{"compound": "Cd4SSe2Te", "space_group": "#160", "system": "biaxially strained by +2% in the (10-10) plane, cell otherwise fixed", "method": "PBEsol", "lowest optical phonon at the zone centre (negative if imaginary) [cm⁻¹]": 26.39}
{"compound": "CuGeP2", "space_group": "#122", "system": "(001) plane strained biaxially by +2%", "method": "LDA", "remark": "without LO-TO splitting", "highest zone-center phonon [cm⁻¹]": 359}
{"compound": "CrNi5", "space_group": "#65", "method": "LDA", "magnetic moment [μB per atom]": 0.24}
{"compound": "Sr2RuH6", "space_group": "Fm-3m", "system": "+2% biaxial strain in the (001) plane", "method": "PBEsol", "static dielectric constant": 11.1}
{"compound": "ScAgGa", "space_group": "#187", "system": "-0.75% axial strain in the [1-100] direction", "method": "HISS", "calculated band gap [eV]": 0.00}
{"compound": "GeSi2", "space_group": "#12", "method": "PBEsol", "remark": "without LO-TO splitting", "highest zone-center phonon [cm⁻¹]": 499}
{"compound": "Ba4O3F2", "space_group": "#12", "method": "PET-OMAD-S (machine-learned potential)", "bulk modulus [GPa]": 51}
{"compound": "Sn3AsO4F3", "space_group": "#146", "method": "DD-r2SCANH", "calculated smallest direct gap [eV]": 5.911}
{"compound": "Mg2Zn2CdS2Te3", "space_group": "#8", "method": "PBEsol", "remark": "doubtful", "static dielectric constant": 9.9}
{"compound": "α-magnesium sulfate", "system": "under 7.5 GPa pressure", "method": "PBEsol", "calculated smallest direct gap [eV]": 6.244}
{"compound": "Ba2CaTaO6", "space_group": "#12", "method": "PBEsol", "volume [Å³ per atom]": 15.0}
{"compound": "BaCaMg", "space_group": "#107", "system": "(110) plane strained biaxially by +2%", "method": "r2SCAN+D3(BJ)-ATM", "volume [Å³ per atom]": 42.7}
{"compound": "CaMgSe2", "space_group": "R3m", "method": "PBEsol", "elastic constant C13 [GPa]": 26.76, "elastic constant C33 [GPa]": 133.3, "elastic constant C44 [GPa]": 28.12, "Poisson's ratio (Hill average)": 0.261, "longitudinal speed of sound in a polycrystal [km/s]": 4.976, "transverse speed of sound in a polycrystal [km/s]": 2.831}
{"compound": "CsGaBr3", "space_group": "C2/m", "method": "r2SCAN", "formation energy [eV per atom]": -1.56}
{"compound": "WNbGeSi3", "space_group": "#123", "method": "PBEsol", "remark": "without LO-TO splitting", "highest zone-center phonon [cm⁻¹]": 412}
{"compound": "HgZnSeTe", "space_group": "#160", "method": "r2SCAN+rVV10", "volume [Å³ per atom]": 28.5}
{"compound": "Ta4C3Si", "space_group": "#25", "method": "HISS+SOC", "calculated band gap [eV]": 0.00}
{"compound": "AgCdVSO3", "space_group": "#1", "method": "PBEsol", "electron effective mass [electron masses]": 1.75}
{"compound": "GaAl3As4", "space_group": "#38", "method": "PBEsol+D3(BJ)", "volume [Å³ per atom]": 22.3}
{"compound": "Mg2Hg4Se5S", "space_group": "Cm", "method": "r2SCAN", "remark": "without LO-TO splitting", "highest zone-center phonon [cm⁻¹]": 340}
{"compound": "Sr3HfTi2Pt6", "space_group": "#65", "method": "PBEsol", "volume [Å³ per atom]": 19.8}
{"compound": "Pd2Al", "space_group": "#139", "method": "BLYP", "volume [Å³ per atom]": 15.6}
{"compound": "MgCd2Zn2Te5", "space_group": "Imm2", "method": "HSE06", "calculated smallest direct gap [eV]": 1.998}
{"compound": "Y5N4", "space_group": "#166", "method": "rev-vdW-DF2", "density of states within about 0.2 eV of the Fermi level [states/eV per atom]": 0.269}
{"compound": "Ti3MoWAl", "space_group": "#139", "method": "HSE06", "density of states within about 0.4 eV of the Fermi level [states/eV per atom]": 0.720, "highest zone-centre vibration of the computed cell [cm⁻¹]": 326.9, "energy of mixing from Ti3Mo2Al and Ti3W2Al in the P4/mmm structure [meV/atom]": 4.375}
{"compound": "CGe3Si6", "space_group": "#44", "method": "PBEsol", "bulk modulus [GPa]": 95}
{"compound": "Rb2Li2ThO4", "space_group": "#12", "method": "LDA", "volume [Å³ per atom]": 15.2}
{"compound": "Zr3CoAu5Al3", "space_group": "#44", "method": "r2SCAN", "volume [Å³ per atom]": 17.3}
{"compound": "AgAl3As2Se2", "space_group": "#115", "method": "LDA", "bulk modulus [GPa]": 72}
{"compound": "MgSiO3 (magnesium metasilicate)", "space_group": "#72", "method": "TASK", "hole mass (harmonic mean over directions) [m_e]": 2.254}
{"compound": "W2SeS2Te", "space_group": "#8", "method": "rVV10", "remark": "without LO-TO splitting", "highest zone-center phonon [cm⁻¹]": 391}
{"compound": "Na2AgAuTe2", "space_group": "#187", "method": "N12", "bulk modulus [GPa]": 32}